Computed values

DFT-r2SCAN predicts that CeMnGe (cerium manganese germanide) [P4/nmm, no. 129] has a nearest neighbours (Mn–Ge) of 2.62 Å and a nearest neighbours (Ce–Ge) of 3.13 Å.
DFT-r2SCAN gives YSc3Se4 (yttrium scandium selenide) [Cmmm, no. 65] a nearest neighbours (Sc–Se) of 2.71 Å and a nearest neighbours (Y–Se) of 2.83 Å.
DFT-r2SCAN predicts that LaNi5B2 [Immm] has a nearest neighbours (Ni–B) of 1.99 Å and a nearest neighbours (La–B) of 2.95 Å.
DFT-r2SCAN predicts that NiRhAs [Pnma] has a nearest neighbours (Ni–As) of 2.28 Å and a nearest neighbours (Rh–As) of 2.45 Å.
DFT-r2SCAN gives MnPd6As (manganese palladium arsenide) [P4/mmm, no. 123] a nearest neighbours (Mn–Pd) of 2.76 Å, a nearest neighbours (Pd–As) of 2.76 Å and a nearest neighbours (Pd–Pd) of 2.76 Å.
DFT-r2SCAN gives the Co-Cu-Al compound CoCu14Al [Amm2, no. 38] a nearest neighbours (Cu–Cu) of 2.51 Å and a nearest neighbours (Co–Al) of 2.52 Å.
DFT-r2SCAN predicts that LaIr2Ge4 [Pnma] has a nearest neighbours (Ir–Ge) of 2.53 Å and a nearest neighbours (La–Ge) of 3.01 Å.
DFT-r2SCAN predicts that the Ba-Co-Al compound BaCoAl4 [Pmma, no. 51] has a nearest neighbours (Co–Al) of 2.30 Å and a nearest neighbours (Ba–Al) of 3.42 Å.
DFT-r2SCAN predicts that Rh3SnB [P4/mbm] has a nearest neighbours (Rh–B) of 2.08 Å and a nearest neighbours (Rh–Sn) of 2.63 Å.
DFT-r2SCAN gives Na6AlF12 (sodium aluminum fluoride) [R-3, no. 148] a nearest neighbours (Al–F) of 1.82 Å, a nearest neighbours (F–F) of 1.98 Å and a nearest neighbours (Na–F) of 2.24 Å.
DFT-r2SCAN predicts that Ag3SnSe3 (silver tin selenide) [R-3, no. 148] has a nearest neighbours (Ag–Se) of 2.66 Å and a nearest neighbours (Sn–Se) of 2.89 Å.
r²SCAN+rVV10 gives LiTl2SbS4 [I-4, no. 82] a nearest neighbours (Sb–S) of 2.35 Å, a nearest neighbours (Li–S) of 2.41 Å and a nearest neighbours (Tl–S) of 3.11 Å.
r²SCAN+U gives AgCu3Pd4O12 (silver copper palladium oxide) [Im-3, no. 204] a nearest neighbours (Cu–O) of 1.88 Å, a nearest neighbours (Pd–O) of 2.01 Å and a nearest neighbours (Ag–O) of 2.70 Å.
DFT-r2SCAN predicts that the Fe-Ni-Al compound Fe2NiAl [P4/mmm, no. 123] has a nearest neighbours (Fe–Fe) of 2.48 Å and a nearest neighbours (Ni–Al) of 2.48 Å.
DFT-r2SCAN predicts that the Mg-Ag-Al compound MgAg6Al [P-6m2, no. 187] has a nearest neighbours (Ag–Ag) of 2.85 Å, a nearest neighbours (Ag–Al) of 2.88 Å and a nearest neighbours (Mg–Ag) of 2.88 Å.
DFT-r2SCAN gives Ag5Au6 [C2/m] a nearest neighbours (Ag–Au) of 2.83 Å, a nearest neighbours (Au–Au) of 2.83 Å and a nearest neighbours (Ag–Ag) of 2.84 Å.
r²SCAN+rVV10 predicts that CsK2AcCl6 (cesium potassium actinium chloride) [P2_1/c, no. 14] has a nearest neighbours (Ac–Cl) of 2.84 Å, a nearest neighbours (K–Cl) of 3.07 Å and a nearest neighbours (Cs–Cl) of 3.26 Å.
DFT-r2SCAN gives InZr4N2S [P-6m2] a nearest neighbours (Zr–N) of 2.26 Å, a nearest neighbours (Zr–S) of 2.65 Å and a nearest neighbours (In–Zr) of 3.14 Å.
DFT-r2SCAN gives Ti6RhP2 (titanium rhodium phosphide) [P-62m, no. 189] a nearest neighbours (Ti–Rh) of 2.48 Å and a nearest neighbours (Ti–P) of 2.57 Å.
DFT-r2SCAN predicts that the La-Co-Ir compound La12Co2Ir5 [C2/m, no. 12] has a nearest neighbours (La–Co) of 2.64 Å and a nearest neighbours (La–Ir) of 2.71 Å.
DFT-r2SCAN gives CsFe2As2 [I4/mmm] a nearest neighbours (Fe–As) of 2.43 Å and a nearest neighbours (Cs–As) of 3.72 Å.
r²SCAN+rVV10 predicts that K3Bi2ScS6 (potassium bismuth scandium sulfide) [C2/m, no. 12] has a nearest neighbours (Sc–S) of 2.64 Å, a nearest neighbours (Bi–S) of 2.82 Å and a nearest neighbours (K–S) of 3.11 Å.
DFT-r2SCAN gives Hf2ZrSi (hafnium zirconium silicide) [Cmcm, no. 63] a nearest neighbours (Hf–Si) of 2.72 Å and a nearest neighbours (Zr–Si) of 2.81 Å.
r²SCAN+rVV10 gives the Sr-Pd-Ga compound Sr8PdGa2 [C2/m, no. 12] a nearest neighbours (Sr–Pd) of 3.01 Å and a nearest neighbours (Sr–Ga) of 3.22 Å.